1. NiPd3Si4 (space group P21/m), at 300 K: r2SCAN meta-GGA cubic forces at classical thermal displacements percent of harmonic 19, four phonon percent of heat carrying phonons scattering 5, tunnelling percent of conductivity 5
2. ScGa2MoO6 (space group C2/c), at 300 K: r2SCAN+U cubic forces at classical thermal displacements percent of harmonic 16, four phonon percent of heat carrying phonons scattering 3, tunnelling percent of conductivity 2
3. ordered ZnSn0.5Ge0.5N2 (space group Pmn21), at 300 K: r2SCAN meta-GGA cubic forces at classical thermal displacements percent of harmonic 15, four phonon percent of heat carrying phonons scattering 4, tunnelling percent of conductivity 0.00
4. Mg3PtO2(BO3)2 (space group C2/m), at 600 K: r2SCAN meta-GGA cubic forces at classical thermal displacements percent of harmonic 18, four phonon percent of heat carrying phonons scattering 10, tunnelling percent of conductivity 5
5. ordered BeTe0.5Se0.5 (space group I-42d), at 300 K: r2SCAN meta-GGA cubic forces at classical thermal displacements percent of harmonic 16, four phonon percent of heat carrying phonons scattering 6, tunnelling percent of conductivity 0.00
6. strontium thiogallate (space group Cccm), at 300 K: r2SCAN meta-GGA cubic forces at classical thermal displacements percent of harmonic 17, four phonon percent of heat carrying phonons scattering 7, tunnelling percent of conductivity 4
7. MgFeCrO4 (space group P4122), at 300 K: r2SCAN+U cubic forces at classical thermal displacements percent of harmonic 15, four phonon percent of heat carrying phonons scattering 3, tunnelling percent of conductivity 2
8. Ga2O(PO4) (space group P-1), at 600 K: r2SCAN meta-GGA cubic forces at classical thermal displacements percent of harmonic 18, four phonon percent of heat carrying phonons scattering 29, tunnelling percent of conductivity 39
9. SbO2F (space group C2/c), at 600 K: r2SCAN meta-GGA cubic forces at classical thermal displacements percent of harmonic 21, four phonon percent of heat carrying phonons scattering 9, tunnelling percent of conductivity 5
10. SmBi2O4I (space group P4/mmm), at 300 K: r2SCAN meta-GGA cubic forces at classical thermal displacements percent of harmonic 16, four phonon percent of heat carrying phonons scattering 15, tunnelling percent of conductivity 3
11. Hf2MoO6 (space group P-1), at 300 K: r2SCAN+U cubic forces at classical thermal displacements percent of harmonic 13, four phonon percent of heat carrying phonons scattering 2, tunnelling percent of conductivity 2
12. MnAlCrO4 (space group Imma), at 300 K: r2SCAN+U cubic forces at classical thermal displacements percent of harmonic 14, four phonon percent of heat carrying phonons scattering 3, tunnelling percent of conductivity 2